Computed values

With LAK on r²SCAN geometries, we obtain for an O atom (bonded to 1 In and 2 Ga; 3.68 Å from the defect) at interstitial H (charge -1; as H on metal; nearest metals Ga at 1.6 Å, Ga at 1.8 Å, Ga at 2.6 Å, Zn at 2.7 Å and Zn at 3.4 Å) in underdense amorphous InGaZnO4 of density 5.24 g/cm³ (remark: such values missed their lab check; a learned potential made the glass; usually not the lowest form at this charge) a ¹⁷O quadrupole coupling C_Q (eQV_zz/h) of 2.92 MHz.